Calculated properties

1. YZnIn (space group Imma), +3% uniaxial strain along [010]: revPBE volume 23.3 Å³ per atom
2. InFeNiO4 (space group R3m): MACE-MPA-0 (machine-learned potential) volume 12.3 Å³ per atom
3. SnSi5Ge6 (space group C2): DFT-r2SCAN volume 22.4 Å³ per atom
4. InGaO2 (space group P63/mmc): vdW-DF-cx volume 13.0 Å³ per atom
5. PbSi5C3Ge3 (space group P3m1): PET-OMat-S (machine-learned potential) volume 17.2 Å³ per atom
6. Ti3NbAl2C2 (space group P-6m2): SevenNet-l3i5 (machine-learned potential) volume 14.2 Å³ per atom
7. Ga4AlP4As (space group R3m): DFT (LDA) volume 20.4 Å³ per atom
8. Ba3HfTi2O9 (space group Cmmm): DFT-PBEsol volume 13.1 Å³ per atom
9. Tm2Mn3Zn3Sn3 (space group Amm2): DFT-PBE volume 20.2 Å³ per atom
10. MgCd3O4 (space group P3m1), -0.5% uniaxial strain along [0001]: DFT-PBE volume 15.9 Å³ per atom
11. TiCl2 (space group P-3m1), at 0.5 GPa: PBE+D3(BJ) volume 18.7 Å³ per atom
12. ErTaC2 (space group R-3m): DFT-PBEsol volume 12.4 Å³ per atom